Calculated properties

HSE06 hybrid DFT run on FeCoSi(10-10) surface (space group P-62m, no. 189), 15.2 Å slab (remark: doubtful) finished: work function = 4.25 eV
HSE06 hybrid DFT run on LaAgCu, (110) slab, thickness t ≈ 8 Å (ordered-cell indices), Lu substitution at the outermost La sites finished: work function = 2.90 eV